DFT results

| Compound | Symmetry | System | Method | Remark | Result |
|---|---|---|---|---|---|
| clean GaAs(001)-c(4×4)α | - | reaction Al(CH3)3(g) → Al(CH3)2* + CH3* (dissociative adsorption; Al(CH3)2 goes to the As atom and CH3 to the Ga atom) at the two atoms of one dimer (bare Ga and bare As), the dimer is the middle one of its block, 1.28 nm² cell | r2SCAN+rVV10 | this method missed its lab check on barriers | E$_{a}$ from the adsorbed state 0.05 eV; ΔE$_{TS}$ with reactants at infinite separation as reference -0.92 eV; ΔE‡_rev 0.34 eV; max(E$_{j}$ − E$_{i}$) over all states i and later states j of the reaction path 0.05 eV |
| Σ41 (443)[1-10] symmetric tilt grain boundary in bcc W | - | - | DFT-r2SCAN | not checked against measurements | work of separation into two free surfaces 5.00 J m⁻² |
| imidazole adsorbed on TiN(111), with a full layer of NH in the places of the next N | - | coverage 1.08 per nm², intact | r2SCAN+rVV10 | an idealized termination | E$_{def}$,surf 0.09 eV; distortion energy of the adsorbate, E$_{dist}$,ads 0.02 eV; E$_{int}$ between the deformed adsorbate and surface -0.56 eV; nonlocal dispersion component of E$_{ads}$ -0.24 eV |
| gas-phase EI fragmentation pathway Ir(OAc)$_{2}$ + e⁻ → [Ir(OAc)]⁺ + OAc + 2e⁻ | - | - | ωB97M-V//ωB97X-D3(BJ) | not checked against measurements | 0 K thermochemical limit for the reaction 12.73 eV |
| diamond cubic Si | #227 | (C$_{Si}$–Cl$_{i}$) defect complex, charge +1, C1 symmetry | RPBE at r2SCAN's lattice | - | shortest C–Si bond length at the defect (64-site supercell, single k-point) 1.945 Å; average Cl–Si bond length (2 bonds of the defect Cl, 64-site supercell, single k-point) 2.169 Å |
| GaN(10$\bar{1}$0)-supported W_6 cluster (bare support) | - | lowest form found, unreacted with the surface | rev-vdW-DF2 | the same calculation in r2SCAN+rVV10 missed its lab check; a larger cell may hold a lower, longer shape | average adatom–adatom binding energy per atom of the cluster, isolated-adatom reference (positive = attractive) 1.46 eV; energy per metal atom referenced to the bulk phase of the metal 2.31 eV; E$_{b}$ = (E$_{slab}$ + n E$_{atom}$ − E$_{cluster}$/slab)/n 6.42 eV; reaction energy for dissociation into adsorbed fragments of 3 and 3 atoms 3.68 eV |
| SiGe (F-43m) with In on 6.25% of the Si sites (1.5×10²¹ cm⁻³) | - | ordered alloy, periodic array of neutral dopants, at the undoped r2SCAN lattice, no spin-orbit coupling | DFT-r2SCAN | not checked against measurements | L-valley energy relative to the conduction band minimum in the undoped host 0.421 eV |
| bare (110) face of NiAl | - | Cl atom (in Cl2HSi; bonded to Si; one of 2 alike) of reacted SiHCl3 (split into Cl2HSi (on Ni) and Cl (on Al and Ni)), coverage 1.08 per nm² | r2SCAN ΔSCF on r2SCAN+rVV10 geometries | its lab check passed, but had no case like this; other products may be lower | E$_{B}$(Cl 2p3/2) (E$_{F}$ = 0, calibrated to one experimental line) 199.13 eV |
| InGaZnO$_{4}$ (amorphous) | - | H atom (of a hydroxyl; nearest O at 0.985 and 1.74 Å; its O has Ga at 1.90 Å (which has 4 O), In at 2.29 Å (5 O)) at interstitial H (charge +1; as a hydroxyl; nearest metals Ga at 2.4 Å, Zn at 2.5 Å, In at 2.7 Å, Ga at 2.8 Å and In at 3.1 Å) | LAK on r2SCAN geometries | such values missed their lab check, which had only other elements; a learned potential made the glass | C_Q(²H) 0.229 MHz; electric-field-gradient (EFG) asymmetry η 0.10 |
| hexagonal La2O3 | P-3m1 | Si on La's site next to a vacancy of La, charge -2, atom: Si with 4 O at 1.64 to 1.67 Å, part of the defect | r2SCAN ΔSCF | such values missed their lab check; the frozen core may make Si's shifts 10 to 20% too large | Si 2p XPS chemical shift vs. Si on the La site (q = +1) -0.50 eV; initial-state contribution to the Si 2p core-level shift relative to substitutional Si on the La site in charge state +1 -0.49 eV; final-state contribution to the Si 2p core-level shift relative to Si on the La site in charge state +1 -0.01 eV |
| gas-phase dissociative ionization e⁻ + InMe(OMe)2 → InMe(OMe) + OCH3⁺ (rearranged) + 2 e⁻ | - | - | CCSD(T)//ωB97X-D3(BJ) | not checked against measurements | 0 K thermochemical limit for the reaction 10.34 eV |
| Ca-Ta co-doped wurtzite AlN with 25% Ca and 12.5% Ta on the cation sites | - | stress-free, one quasi-random Al30Ca12Ta6N48 cell | DFT-PBEsol | the same calculation in r2SCAN+rVV10 missed its lab check | kt2 (electromechanical coupling) 23.4 % |
| beta-Si$_{3}$N$_{4}$ | #176 | Al$_{Si}$, charge 0, spin 1/2, about Cs symmetry, nucleus: Si with 4 N at 1.73 to 1.74 Å, 4.25 Å from the atom with the most spin, mean of 2 alike | PBEsol on HSE06 geometries | the isotropic part lacks core polarization | ²⁹Si isotropic hyperfine coupling constant 1.73 MHz; anisotropic part b of the silicon-29 hyperfine interaction (where A∥ = a + 2b) -0.10 MHz |
| 8-formula-unit BaTiO$_{3}$ perovskite supercell with 4 Sn substituted for Ti | - | one quasi-random cell, stress-free | DFT (LDA) | not checked against measurements | total energy minus the combined energy of 0.5 BaTiO$_{3}$ and 0.5 BaSnO$_{3}$, each in the perovskite structure -3.1 meV per formula unit |
| bare (0001) face of ruthenium | - | (cyclopentadienyl)tris(dimethylamido)hafnium adsorbed on a full inhibitor layer of CF3COOH (bound by CF3COOH → C2O2F3* + ½ H2; 6.3 per nm²), 1.57 nm² cell | optB88-vdW//r2SCAN+rVV10 | not checked against measurements; the adsorbed precursor is ionized, so this holds only at about one per cell | molecular adsorption energy, E(surface + molecule) − E(surface) − E(molecule) -1.10 eV |
| amorphous In-Ga oxide (In:Ga = 2:1) | - | O atom (bonded to 3 In and 1 Ga; 2.66 Å from the defect) at an O vacancy (charge +2; the missing O was bonded to 1 In and 2 Ga; nearest metals Ga at 2.1 Å, In at 2.4 Å, Ga at 2.6 Å, In at 3.3 Å and In at 3.3 Å) | DFT-r2SCAN | such values missed their lab check; a learned potential made the glass | nuclear quadrupole coupling constant C_Q of ¹⁷O -2.78 MHz; electric-field-gradient (EFG) asymmetry η 0.81 |
| gas-phase DEA reaction NbOF$_{3}$ + e⁻ → NbF$_{3}$⁻ + O | - | - | ωB97M-V//ωB97X-D3(BJ) | not checked against measurements; a ground state's spin is unsure | 0 K thermochemical limit for the reaction 6.53 eV |
| zinc-blende SiGe | - | Tc$_{Si}$, an ordered alloy, charge -1 | DFT-r2SCAN | such values missed their lab check; one k-point can split like atoms by about 0.3 eV | initial-state contribution to the Ge 2p XPS binding-energy shift from the pristine crystal, averaged over 4 atoms 2.4 Å from the defect centre -0.87 eV |
| Mo | #229 | impurity-diffusion jump of one hafnium atom into a neighboring molybdenum vacancy, 2.73 Å jump with fractional vector 0.5, 0.5, 0.5 | RPBE | not checked against measurements | activation barrier for the jump 0.92 eV |
| interstitial hydrogen in amorphous indium gallium zinc oxide (In:Ga:Zn = 1:4:1) | - | 174-atom sample no. 1, Fermi level at the conduction band minimum, against ½H2 | HSE06 (relaxed in HSE06) | a learned potential made the glass; not checked against measurements; includes a lasting rearrangement of the glass | minimum E$_{form}$ over sites (q = -1, hydroxyl next to 2 trapped electrons) -0.03 eV |
| monoclinic HfO2 | P21/c | interstitial Rh, net spin 1 μB at charge 0 and 0 μB at charge -1 | DFT-HSE06 | one charge is never the lowest (negative U); such energies were too low in their lab check | vertical defect-to-conduction-band transition energy, initial charge -1 2.89 eV |
| interstitial O atom in the vicinity of the a-SiO$_{2}$/a-InGaZnO$_{4}$ interface | - | 1.6 Å into the amorphous SiO2 from interface 2, bonded to 2 O at charge +2, bonded to 2 Si at charge -2 | DFT-HSE06 | one site in one model; one charge is only metastable; not converged with the cell's size; its depth differs with its charge; this method missed its lab check | E(+1/0) − E$_{V}$, with E$_{V}$ of amorphous InGaZnO$_{4}$ -0.44 eV; trap level (+1/0) below E$_{C}$ of a-InGaZnO$_{4}$ 3.07 eV; E(+1/0) − E$_{V}$, with E$_{V}$ of amorphous SiO$_{2}$ 0.61 eV; trap level (+1/0) below E$_{C}$ of a-SiO$_{2}$ 6.87 eV |
| gas-phase proton-transfer reaction Zn(C$_{2}$H$_{5}$)$_{2}$ + N$_{2}$H$_{4}$ → Zn(NH$_{2}$NH)(C$_{2}$H$_{5}$) + C$_{2}$H$_{6}$ | - | - | CCSD(T)//ωB97X-D3(BJ) | - | heat of reaction ΔH at 298 K -44.8 kJ mol⁻¹ |
| ligand-exchange intermediate for MoF$_{6}$(g) + BCl$_{3}$(g) → MoClF$_{5}$(g) + BCl$_{2}$F(g) | - | singlet, with both the old and the new bonds | r2SCAN-D4//ωB97X-D3(BJ) | not checked against measurements | relative enthalpy at 298 K (vs. separated reactants) 37.9 kJ mol⁻¹ |
| wurtzite AlN with Si on 6.25% of the cation sites and compensating vacancies on 2.08% of the cation sites | - | stress-free, one quasi-random Al44Si3N48 cell, single domain | r2SCAN+rVV10 | not checked against measurements | elastic stiffness C$_{11}$ 397 GPa; elastic stiffness C$_{12}$ 136 GPa; elastic stiffness C$_{13}$ 104 GPa; elastic stiffness C$_{33}$ 374 GPa; elastic stiffness C$_{44}$ 119 GPa |
| TaSi$_{2}$ in the amorphous state | - | melt-quenched | LDA on PBEsol geometries | a learned potential made the glass | DOS(E$_{F}$) 0.41 states/(eV atom); energy above the P6222 crystal 0.403 eV/atom |
| cubic In$_{2}$O$_{3}$ | - | H$_{i}$, charge +1, atom: O with 1 H at 0.99 Å, 4 In at 2.24 to 2.68 Å and 1 O at 2.60 Å, 1.0 Å from the defect | HSE06 ΔSCF on r2SCAN geometries | such values missed their lab check; r2SCAN's shift here is over 25% off that measured for like bonds | change in oxygen 1s binding energy from its perfect-crystal value 2.27 eV |
| (3 NH$_{2}$ + 1 NH$_{3}$) per 4 top Al atoms on AlN(0001) | - | reaction N-H* + HfCpCl3 → N-Hf(C5H5)Cl2* + HCl (HfCpCl3 = trichloro(cyclopentadienyl)hafnium), 1.00 nm² cell, gas at 10 Pa | transition-state theory on HSE06-D3(BJ)//r2SCAN+rVV10 | r2SCAN+rVV10 missed its lab check on sticking probabilities; the polar slab has an unscreened field | Arrhenius activation energy of the reaction from the adsorbed state at 250 °C 0.94 eV; log10 of the first-order rate constant for reaction of the adsorbed species, in s⁻¹, at 250 °C 1.5; log10 of the reaction probability per surface collision at 250 °C -9.9 |
| amorphous SiO$_{2}$ with 4.1 OH/nm² | - | reaction O-H* + Ru(dmbd)(CO)3 → O-Ru(CO)3(dmbd·H)* (Ru(dmbd)(CO)3 = tricarbonyl(2,3-dimethylbutadiene)ruthenium) at a full inhibitor layer of bis(dimethylamino)dimethylsilane (bound by SiMe2(NMe2)2 + H* → SiC4H12N* + C2H7N; 2.1 per nm²), less one molecule per cell,, 1.45 nm² cell, gas at 10 Pa | transition-state theory on optB88-vdW//r2SCAN+rVV10 | not checked against measurements; one patch of a glass that a learned potential made; the reference layer relaxed to a lower form; the slab has a lower form; with estimated vibrations | log10 of the first-order rate constant for reaction of the adsorbed species, in s⁻¹, at 250 °C -9.2 |
| gaseous GeCl4(NHMe2) | - | name: tetrachloro(dimethylamine)germanium | r2SCAN-D4//ωB97X-D3(BJ) | not checked against measurements | vertical ionization energy 9.84 eV; adiabatic ionisation energy (cation relaxes to weakly associated fragments) 7.90 eV; vertical EA 0.72 eV; EA (adiabatic) 2.07 eV; first VDE of the corresponding monoanion 3.03 eV |
| Al$_{2}$Ti in the amorphous state | - | melt-quenched, atoms at rest | LDA + Kubo-Greenwood on PBEsol geometries | the same calculation in r2SCAN missed its lab check on glasses; a learned potential made the glass | residual resistivity 180 μΩ-cm |
| gas-phase electron-impact dissociative ionization WCl + e⁻ → W⁺ + Cl + 2e⁻ | - | - | CCSD(T)//ωB97X-D3(BJ) | not checked against measurements; includes a large, rough spin-orbit shift | 0 K thermochemical limit for the reaction 11.78 eV |